Calculated properties

According to GGA-PBEsol, titanium molybdenum nitride (TiMoN) (space group #74) has a softest optical mode frequency at q = 0 (negative if unstable) of 129.9 cm⁻¹, an electron-phonon mass enhancement parameter λ of 0.609 and an electron mean free path (EMFP) at room temperature of 3.092 nm. At the HSE03 level, TiSi2-type titanium digermanide (-0.5% biaxial strain in the (001) plane) shows a softest optical mode frequency at q = 0 (negative if unstable) of 96.95 cm⁻¹. According to GGA-PBEsol, intermetallic BaPtInSn₂ (space group #44) has a softest optical mode frequency at q = 0 (negative if unstable) of 48.46 cm⁻¹. At the GGA-PBEsol level, ordered In₀.₄Ga₀.₂Al₀.₄Sb (space group #160) (at 2 GPa) shows a softest optical mode frequency at q = 0 (negative if unstable) of 25.00 cm⁻¹.